{"compound": "Pd3AuBi6Sb2", "space_group": "R-3", "method": "r2SCAN+rVV10", "worst-axis resistivity scaling figure of merit ρ0 × λ [×10⁻¹⁶ Ω m²]": 23.0}
{"compound": "Gd2Ni12P7", "space_group": "P-6", "method": "r2SCAN", "worst-axis resistivity scaling figure of merit ρ0 × λ [×10⁻¹⁶ Ω m²]": 57.9, "degree of transport spin polarisation [%]": 4}
{"compound": "FeCrIrO6", "space_group": "P-31c", "method": "r2SCAN+U", "worst-axis resistivity scaling figure of merit ρ0 × λ [×10⁻¹⁶ Ω m²]": 235, "degree of transport spin polarisation [%]": 100}
{"compound": "Y8As3Se4", "space_group": "C2/m", "method": "r2SCAN+rVV10", "worst-axis resistivity scaling figure of merit ρ0 × λ [×10⁻¹⁶ Ω m²]": 33.5}